formula	symmetry	case	functional	remark	result
Al7BN8	Cm	Mn on Al's site, an ordered alloy, on the 4b site with 4 N neighbours at a mean 1.90 Å	HSE06	less sure for a partly filled d or f shell; a charge may not be stable; the carriers may be the host's own; the host's gap may be too narrow; this method missed its lab check	transition level above valence band (-1/-2) 4.85 eV; transition level below conduction band (-1/-2) 0.19 eV
cubic MgZn₃Se₄	P-43m	As substitutional on Zn, an ordered alloy	HSE06	a charge may not be stable; the host's gap may be too narrow	transition level above valence band (+2/+1) 0.25 eV; transition level below conduction band (+2/+1) 2.39 eV
zincblende SiGe	F-43m	defect pair of a P substitutional on Si and a Si vacancy defect, an ordered alloy, net spin 0 μB at charge +1 and 1 μB at charge 0	r2SCAN	the same atoms are lower as another defect; the spin is unsure; this method missed its lab check	transition level above valence band (+1/0) 0.03 eV; transition level below conduction band (+1/0) 0.75 eV
B-tantalum pentoxide	C2/c	Be substitutional on Ta	r2SCAN with HSE06 band edges	the carriers may be the host's own; a charge may not be stable; the host's gap is unsure; the carriers probably lie mostly on the host's atoms	transition level above valence band (+3/+2) 0.51 eV
cubic yttrium oxide	-	defect pair of a Hf substitutional on Y and an O vacancy defect, in its lowest form at each charge	HSE06	not checked against measurements	transition level above valence band (+1/0) 5.07 eV; pressure coefficient of the transition level's height above the valence band (+1/0) 11 meV/GPa; pressure coefficient of the transition level's depth below the conduction band (+1/0) 18 meV/GPa
diamond cubic silicon	-	defect pair of a substitutional Au atom and an interstitial O atom, in its lowest form at each charge	DD-r2SCAN	-	transition level above valence band (+1/0) 0.27 eV; pressure coefficient of the transition level's height above the valence band (+1/0) 1 meV/GPa; pressure coefficient of the transition level's depth below the conduction band (+1/0) -18 meV/GPa
antimonselite (antimony selenide)	-	K substitutional on Sb, on the 4c site with 6 Se neighbours at a mean 2.95 Å	DD-RSH-CAM	-	transition level above valence band (0/-2) 0.41 eV; transition level below conduction band (0/-2) 0.97 eV
Dy2O3	Ia-3	Rh on Dy's site, on the 8a site with 6 O neighbours at a mean 2.28 Å	r2SCAN with HSE06 band edges	less sure for a partly filled d or f shell; a charge may not be stable; the host's gap may be too narrow	transition level above valence band (-2/-3) 5.04 eV; transition level below conduction band (-2/-3) 0.42 eV
cubic gallium phosphide	-	Ga self-interstitial, net spin 1 μB at charge 0 and 0 μB at charge -1	HSE06	one charge is never the lowest (negative U)	transition level above valence band (0/-1) 1.64 eV; transition level below conduction band (0/-1) 0.62 eV
normal spinel magnesium aluminate	-	Bi substitutional on Al	r2SCAN with HSE06 band edges	spin-orbit coupling matters here, and is left out; the host's gap may be too narrow	transition level above valence band (+1/0) 2.70 eV; transition level below conduction band (+1/0) 4.48 eV
Ga3AlP4	P-43m	Ce on Ga's site, an ordered alloy	r2SCAN with HSE06 band edges	less sure for a partly filled d or f shell; not checked against measurements	transition level above valence band (+1/0) 0.45 eV; transition level below conduction band (+1/0) 1.84 eV
wurtzite gallium nitride	-	defect pair of a B substitutional on Ga and a Li substitutional on Ga, net spin 1 μB at charge +1 and 0 μB at charge 0, in a metastable form at charge 0	r2SCAN	the same atoms are lower as another defect; the spin is unsure; this method missed its lab check	transition level above valence band (+1/0) 0.92 eV; transition level below conduction band (+1/0) 1.45 eV
InAl3P4	P-43m	Pd on Al's site, an ordered alloy	DD-RSH-CAM	less sure for a partly filled d or f shell	transition level above valence band (+1/0) 0.59 eV; transition level below conduction band (+1/0) 1.95 eV; transition level above valence band (0/-1) 1.07 eV; transition level below conduction band (0/-1) 1.48 eV; transition level above valence band (-1/-2) 1.92 eV; transition level below conduction band (-1/-2) 0.63 eV
4H-SiC	P63mc	vacancy of Si next to interstitial H, on the hexagonal site of Si, net spin 2 μB at charge -1 and 1 μB at charge -2, in a metastable form at charge -2	DD-r2SCAN	the spin is unsure	transition level above valence band (-1/-2) 2.45 eV; transition level below conduction band (-1/-2) 1.05 eV
orthorhombic hafnium oxide	Pca2₁	defect pair of a C substitutional on O and an Y substitutional on Hf, in its lowest form at each charge	DD-r2SCAN	its two charges lie on unlike sites or axes; not checked against measurements	transition level above valence band (0/-1) 3.82 eV; pressure coefficient of the transition level's height above the valence band (0/-1) 8 meV/GPa; pressure coefficient of the transition level's depth below the conduction band (0/-1) 3 meV/GPa
rhombohedral PZT 50/50	R3m	vanadium substitutional on Pb, on the 3a site with 9 O neighbours at a mean 2.77 Å	r2SCAN with HSE06 band edges	less sure for a partly filled d or f shell; the carriers may be the host's own; a charge may not be stable; the host's gap is unsure; this method missed its lab check	transition level above valence band (0/-2) 3.37 eV; transition level below conduction band (0/-2) 0.51 eV
bixbyite indium oxide	Ia-3	defect pair of a Zr substitutional on In and the O self-interstitial, in its lowest form at each charge	HSE06	the pair may not be bound; not checked against measurements	transition level above valence band (+2/+1) 0.30 eV; pressure coefficient of the transition level's height above the valence band (+2/+1) -20 meV/GPa; pressure coefficient of the transition level's depth below the conduction band (+2/+1) 57 meV/GPa
niobium adatom on a free-standing trigonal-prismatic (2H) WS₂ monolayer	-	-	r2SCAN+rVV10	the same atoms are lower as another defect; such values missed their lab check	transition level above valence band (+1/0) 0.90 eV; transition level below conduction band (+1/0) 1.07 eV; transition level relative to the vacuum level (+1/0) -5.05 eV; transition level above valence band (0/-1) 2.34 eV; transition level below conduction band (0/-1) -0.37 eV; transition level relative to the vacuum level (0/-1) -3.61 eV
antiferrodistortive strontium titanate	-	Cd substitutional on Ti, net spin 1 μB at charge -1 and 0 μB at charge -2	HISS	one charge is never the lowest (negative U); depends on the cell's size; the host itself traps this carrier about as well; may include a distortion of the host itself; this method missed its lab check	transition level above valence band (-1/-2) 0.80 eV; transition level below conduction band (-1/-2) 3.26 eV
monoclinic InAl₇N₈	Cm	Ce substitutional on Al, an ordered alloy, on the 2a site with 4 N neighbours at a mean 1.91 Å	HSE06	less sure for a partly filled d or f shell; the host's gap may be too narrow; not checked against measurements	transition level above valence band (+1/0) 2.25 eV; transition level below conduction band (+1/0) 2.29 eV
monoclinic As2Se3	P21/c	Co on As's site, on the 4e site with 3 Se neighbours at a mean 2.42 Å	r2SCAN+rVV10 with HSE06 band edges	less sure for a partly filled d or f shell; this method missed its lab check	transition level above valence band (+1/0) 0.23 eV; transition level below conduction band (+1/0) 1.77 eV; transition level above valence band (0/-1) 0.70 eV; transition level below conduction band (0/-1) 1.30 eV
sapphire (alumina)	-	B substitutional on O	DD-RSH-CAM	an unsure finite-size correction; a charge may not be stable; the host's gap may be too wide	transition level above valence band (+5/+4) 3.64 eV; transition level below conduction band (+5/+4) 6.35 eV
orthorhombic disilicon dinitride oxide	Cmc2₁	defect pair of an Al substitutional on Si and an interstitial H atom, in its lowest form at each charge	HSEsol	the pair may not be bound; not checked against measurements	transition level above valence band (0/-2) 4.77 eV; pressure coefficient of the transition level's height above the valence band (0/-2) 26 meV/GPa; pressure coefficient of the transition level's depth below the conduction band (0/-2) 33 meV/GPa
beta-silicon nitride	-	defect pair of an Al substitutional on Si and a N vacancy defect, on the N site with 3 Si neighbours at a mean 1.74 Å, net spin 1 μB at charge -1 and 0 μB at charge -2	HSE06	the pair isn't bound at some charges	transition level above valence band (-1/-2) 3.88 eV; transition level below conduction band (-1/-2) 1.88 eV